Computed values

Formula	Space group	System	Theory	Result
CoVTe2	P-3m1	(0001) facet, slab: large	RPBE	adsorption energy of H by RPBE 0.01 eV; adsorption energy of OH by RPBE 0.03 eV; adsorption energy of H less that of OH by RPBE -0.02 eV
TaMoO4	Pbcn	(001) surface	RPBE	adsorption energy of H by RPBE 0.26 eV
Ti2Co2SnTe	P-4m2	(112) facet	RPBE	adsorption energy of H by RPBE -0.82 eV
Ta3Ni7Sb2	P-4m2	(001) facet	RPBE	adsorption energy of H by RPBE -0.06 eV; adsorption energy of S by RPBE 0.62 eV; adsorption energy of H less that of S by RPBE -0.68 eV
TaRuSb	F-43m	(110) surface	RPBE	adsorption energy of H by RPBE -0.56 eV
Ir5Pt6Cu4	P-3m1	(0001) facet	RPBE	adsorption energy of H by RPBE -0.20 eV; adsorption energy of OOH by RPBE 3.36 eV; adsorption energy of H less that of OOH by RPBE -3.56 eV
Mn2PtAg	P4/mmm	(001) facet, slab: large	RPBE	adsorption energy of H by RPBE -0.31 eV; adsorption energy of N by RPBE -0.96 eV; adsorption energy of H less that of N by RPBE 0.65 eV
Mg15Si	P-6m2	(0001) facet	RPBE	adsorption energy of H by RPBE -0.32 eV